rhombohedral MgCu9Sn2 (R-3m), Zn_Cu center (site 1 of 3), 3.7% Zn-doped; DFT-r2SCAN; electronic DOS in a window of about ±0.4 eV centered on the Fermi energy 0.315 states/eV per atom